DFT results

unmodified iridium (111), ordered monolayer of the phosphonic acid C12H24F3O3P (R-PO(OH)2 → RPO3H* + ½ H2, R = 12,12,12-trifluorododecyl), 3.93 molecules per nm², 1 per cell by optB88-vdW on rev-vdW-DF2 geometries (remark: not checked against measurements; noisy by about 0.05 eV) -> bare-surface work function Φ0 5.77 eV
loss of one H atom from adsorbed Mo(CH₂CHCHCH₂)₃ to the Mo(110) surface, leaving Mo(CH₂CHCHCH₂)₂(CH₂CHCCH₂)* and H*, at a CH₂CHCHCH₂ precoverage of 1.7 per nm², 1.75 nm² cell by optB88-vdW//rev-vdW-DF2 (remark: the same calculation in rev-vdW-DF2 missed its lab check on clean surfaces' barriers) -> activation energy (Ea) relative to the adsorbed reactant state 0.74 eV
amorphous InGaO_x (In/Ga = 1/5), O atom (neighbours Ga at 1.83 Å (which has 4 O), Ga at 1.88 Å (4 O), Ga at 1.92 Å (4 O); 2.42 Å from the defect) at an O vacancy (charge +2; the missing O was bonded to 3 Ga; nearest metals Ga at 2.2 Å, Ga at 2.6 Å, Ga at 2.9 Å, Ga at 3.1 Å and Ga at 3.1 Å), 1 eV broadening, energy scale calibrated to ZnO's measured peak by r²SCAN with half a core hole (remark: such values missed their lab check; a learned potential made the glass) -> E_onset (O K-edge, σ = 0.25 Mb) 533.07 eV, O K-edge XAS centroid (528–548 eV) 539.27 eV, O K-edge XANES peak energy (peak 1 of 3) 537.5 eV, O K-edge XAS peak position (peak 2 of 3) 538.9 eV, position of the 3rd of 3 oxygen K-edge X-ray absorption peaks 543.0 eV
niobium arsenide in I4₁md, #109, unsupported (112) film with a thickness of 1.13 nm, made, 10 atomic layers, unlike faces with the top one Nb-terminated, with 3.2 Cl atoms/nm² adsorbed in an ordered layer on the top face by RPBE on rescaled r²SCAN geometries (remark: not checked against measurements) -> [E(slab + n Cl) − E(slab) − (n/2) E(Cl₂)]/n without ZPE -2.83 eV
a single In adatom on bare RuO2(110), unreacted with the surface by RPBE (remark: the same calculation in r2SCAN+rVV10 missed its lab check; the slab's magnetism may be an artefact) -> binding energy relative to the free atom (positive = bound) 2.58 eV
amorphous indium gallium zinc oxide with an atomic ratio of In:Ga:Zn = 3:2:1, Zn atom (bonded to 4 O; 2.45 Å from the defect) at interstitial H (charge -1; as a hydroxyl; nearest metals In at 2.4 Å, Zn at 2.4 Å, In at 2.5 Å, Ga at 2.6 Å and In at 3.1 Å) by HSE06 on r²SCAN geometries (remark: such values missed their lab check; a learned potential made the glass; metals trap two of the electrons, and in HSE06 such forms are almost never as stable as charge +1) -> ⁶⁷Zn C_Q -23.7 MHz
alpha-Al2O3 in R-3c, C on O's site next to Ge on Al's site, charge 0, spin 1/2, about C1 symmetry, nucleus: Al with 5 O at 1.85 to 2.03 Å and 1 C at 2.00 Å, 2.0 Å from the atom with the most spin by DD-PBE0 on HSE06 geometries (remark: the isotropic part lacks core polarization) -> ²⁷Al isotropic hyperfine coupling constant 27.3 MHz, ²⁷Al dipolar hyperfine coupling b (A∥ = a_iso + 2b) 4.88 MHz
germanium, C interstitial, at the measured lattice, charge +1, spin 1/2, about C2v symmetry, nucleus: Ge with 4 Ge at 2.39 to 2.45 Å, 3.53 Å from the atom with the most spin, mean of 2 alike by r²SCAN on HSE06 geometries (remark: the isotropic part lacks core polarization) -> ⁷³Ge isotropic HF parameter a -14.0 MHz, ⁷³Ge anisotropic hf coupling A_aniso (A∥ = A_iso + 2A_aniso) -2.56 MHz
InGaZnO₄ (amorphous, surface OH: 6.9 nm⁻²), band of the symmetric C-H stretch of CH3 bonded to C (3 modes per cell) at the reacting site before the step O-SiH2(NHtBu)* + H2O → O-SiH2(OH)* + tBuNH2 (earlier: SiH2(NHtBu)2 binds at O-H and loses NHtBu as tBuNH2), 1.2 nm² cell by rev-vdW-DF2 (remark: such values missed their lab check in r2SCAN+rVV10; one small patch, and a learned potential made the glass) -> mean harmonic wavenumber weighted by IR intensity 2917 cm-1
a free-standing (001) film of 6 cation layers cut from polar orthorhombic (Pca21) ZrO2, polar axis c, 1×2 cell, with 1 × (O²⁻ added on the positive face and O²⁻ taken off on the negative face) per 53 Å² cell by r²SCAN on r²SCAN+rVV10 geometries (remark: not checked against measurements; it may have no barrier to the lower form; only metastable) -> surface energy σ (mean of both faces) 1.85 J/m^2, energy with respect to the bulk monoclinic (P21/c) phase 563.1 meV per cation, vacuum level of the positively polarized surface relative to the negatively polarized surface -0.55 eV
amorphous indium gallium zinc oxide with an atomic ratio of In:Ga:Zn = 1:1:2, O atom (neighbours Ga at 1.90 Å (which has 4 O), Zn at 1.94 Å (4 O), Ga at 2.06 Å (5 O), In at 2.41 Å (5 O)), defect-free, quenched sample 8, 1 eV broadening, energy scale calibrated to ZnO's measured peak by LAK with a full core hole on r²SCAN geometries (remark: such values missed their lab check; a learned potential made the glass) -> E_onset (O K-edge, σ = 0.25 Mb) 532.40 eV, O K-edge XAS centroid (528–548 eV) 538.40 eV, O K-edge XANES peak energy (peak 1 of 3) 535.6 eV, O K-edge XAS peak position (peak 2 of 3) 537.9 eV, position of the 3rd of 3 oxygen K-edge X-ray absorption peaks 545.4 eV
B on Si's site near the interface of nitrided SiO2 on the polar faces of 4H-SiC, 3.7 Å into the 4H-SiC from interface 1, the Si face, (0001), of 4H-SiC against nitrided SiO2 by hybrid DFT (HSE06) (remark: one site in one model; shallow levels aren't counted) -> lowest-formation-energy charge state with the Fermi level at the valence band edge of 4H-SiC 0.00 e, stable charge state for EF at the 4H-SiC conduction band minimum -1 e
HfO₂(1̄11) (monoclinic, fluorinated, 18.3 F/nm²), one impact of a neutral 75 eV Ar atom, incident along the normal, aimed at a point 0.1 Å from the highest Hf atom, on a line that passes 0.54 Å from F 1.8 Å above the top and 0.10 Å from Hf at the top, slab at 0 K by r²SCAN molecular dynamics (remark: one trajectory, not a mean) -> energy of the most energetic F recoil in the target 36.66 eV
c-boron nitride, S interstitial, in the lowest form on its migration path by DFT-PBEsol (remark: not checked against measurements) -> lowest principal elastic dipole moment at charge 0 (positive sign: defect expands the lattice) 33.6 eV, median of the three elastic dipole tensor eigenvalues for the defect with charge 0 (positive when the crystal tends to expand) 38.3 eV, highest principal component of the elastic dipole tensor, P_max (charge state 0, positive for expansion of the host) 68.5 eV
one Zr atom on free-standing monolayer 1T-PtSe2 with one Pt vacancy by HSE06+rVV10 on r²SCAN+rVV10 geometries (remark: not checked against measurements; may not be converged; the atom pulls one of the sheet's from its place; from below, a trap on the path costs more to leave; leaving the opening costs more) -> penetration barrier from above, relative to the landing site 6.27 eV, Eb(bottom→top) through the sheet, referenced to the landing site 0.72 eV
Mo atom dissolved interstitially in amorphous Al₂SiO₅, charge +2, Fermi level at mid-gap, mean over cells' lowest sites by DFT (r2SCAN) (remark: not checked against measurements; a learned potential made the glass) -> solution energy referenced to bulk Mo 2.50 eV, solution energy relative to a free Mo atom -3.11 eV
lone sodium adatom on monolayer MoSe₂ by HSE06//r²SCAN+rVV10 (remark: the same calculation in r2SCAN+rVV10 missed its lab check on barriers) -> lowest hopping diffusion barrier 0.118 eV
α-cristobalite SiO2(101) with 4.9 single silanols per nm², band of the O-H stretch of weakly hydrogen-bonded OH bonded to Si (the lower in wavenumber of 2 such; one mode per cell) at the reacting site before the step O-HfCl3* + glycol → O-HfCl2(OCH2CH2OH)* + HCl (earlier: HfCl4 binds at O-H and loses Cl as HCl), 1.6 nm² cell by r²SCAN+rVV10 -> average length of the bonds undergoing the stretching vibration 0.968 Å, Cartesian spring constant between the bonded atoms along the internuclear axis 47.3 eV/Å², dHB(H···O) 2.35 Å
SiH3N(CH3)2 adsorbed on Ru/Si-terminated CsCl-type RuSi(110) precovered with 2.1 tmm per nm², 0.97 nm² cell, tmm: trimethylenemethane by r²SCAN+rVV10//rev-vdW-DF2 (remark: the same calculation in rev-vdW-DF2 missed its lab check on clean surfaces; an adsorbed state may be short-lived; it may split as it lands) -> adsorption energy (negative values indicate binding) -2.05 eV, adsorption energy difference from the bare surface (positive if weaker) 0.27 eV
4H-polytype SiC(0001̄) with a single H on each top C atom, after it has adsorbed 6.1 HCl per nm², removal of one surface atom as SiCl4(g), 0.98 nm² cell by rev-vdW-DF2//r²SCAN+rVV10 (remark: not checked against measurements; a rebuilt layer, which a real surface needn't reach; an upper bound; on the hexagonally stacked one of this polytype's two terraces) -> removal energy at the easiest site found, with any ligands taken from the surface 2.91 eV
initially bare TiN(100), then modified (N replaced by 2 O: 11.2 per nm²), recoil ejection of TiO from the surface, kick along the outward normal to the group TiO as a whole with ligands that it shared with its neighbours, which has 4 Ti-O and 2 O-Ti bonds to the surface and whose Ti lies 0.44 Å below the highest atom, 0.71 nm² cell at 0 K, one trajectory after a recoil of 11.08 eV by r²SCAN molecular dynamics -> Δz(TiO, t = 111.62 fs) 3.53 Å, Δz(TiO, t = 148.1 fs) 4.02 Å, Δz(TiO, t = 190.21 fs) 4.52 Å
C-type scandium oxide, complex formed by a N substitutional on O and a Zr substitutional on Sc, charge 0, on the Sc site with 6 O at 2.08 to 2.16 Å, atom: Zr with 1 N at 2.02 Å and 5 O at 2.09 to 2.19 Å, part of the defect by r²SCAN ΔSCF (remark: such values missed their lab check, which had only other elements) -> Zr 3d binding energy minus that of zirconium substituting for scandium in charge state +1 -1.02 eV, initial-state component of the Zr 3d XPS chemical shift, referenced to zirconium substituting for scandium in the +1 charge state -0.84 eV, core-hole screening contribution to the Zr 3d binding-energy shift with respect to substitutional Zr_Sc with charge +1 -0.18 eV
a shorted capacitor of polar (Pca21) Hf0.5Zr0.5O2 (111) between Ru(0001) electrodes, 6 cation planes thick, ordered alloy, hcp Ru strained to fit the film, abrupt single-domain model, polarization counted from cubic fluorite, with Ge in place of all the outermost cations at its top interface, polarized toward the top interface, planes counted from the interface that the polarization points away from by r²SCAN+rVV10 (remark: not checked against measurements; the film became distorted at an interface) -> mean net Bader charge on the cations of cation layer 1 2.57 e, mean net Bader charge on the cations of cation layer 2 2.67 e, mean net Bader charge on the cations of cation layer 3 2.67 e, mean net Bader charge on the cations of cation layer 4 2.67 e, mean net Bader charge on the cations of cation layer 5 2.67 e, mean net Bader charge on the cations of cation layer 6 1.90 e
gallium nitride, Os substitutional on Ga, in its lowest form at each charge by hybrid DFT (HSE06) (remark: not checked against measurements) -> lowest principal value of the elastic dipole tensor for q = +2, EF = E_VBM (positive = expansive) 1.4 eV, second-largest principal value of the elastic dipole tensor Pij at q = +2 with the Fermi level at the valence band edge (positive sign for expansion) 8.5 eV, highest elastic dipole principal value for the defect with charge +2, Fermi level at the top of the valence band (expansion positive) 9.3 eV